Computed values

DD-PBE0 on HSE06 geometries run on GaP (gallium monophosphide), hafnium atom occupying a gallium lattice site, charge 0, spin 1/2, about D2 symmetry, nucleus: P with 4 Ga at 2.35 to 2.36 Å, 5.99 Å from the atom with the most spin, mean of 4 alike (remark: the isotropic part lacks core polarization) finished: A_iso(³¹P) = 15.0 MHz, b(³¹P) (A∥ = a + 2b) = 1.65 MHz
r2SCAN on HSE06 geometries run on zinc-blende InP [F-43m], Mn on In's site, charge -1, spin 5/2, about Td symmetry, nucleus: P with 4 In at 2.56 Å, 10.55 Å from the atom with the most spin, mean of 12 alike (remark: the isotropic part lacks core polarization) finished: A_iso(³¹P) = 0.97 MHz, b(³¹P) (A∥ = a + 2b) = 0.08 MHz
PBEsol on HSE06 geometries run on 4H-carborundum [P6₃mc], phosphorus atom occupying a carbon lattice site adjacent to a magnesium atom occupying a silicon lattice site, 4H polytype, charge +1, spin 1, on the quasi-cubic site of C and the quasi-cubic site of Si, about Cs symmetry, nucleus: P with 3 Si at 2.14 to 2.16 Å and 1 Mg at 2.36 Å, part of the defect, 3.19 Å from the atom with the most spin (remark: the isotropic part lacks core polarization; in a test radical the isotropic part was over 25% off the all-electron value) finished: A_iso(³¹P) = 57.2 MHz, b(³¹P) (A∥ = a + 2b) = 15.2 MHz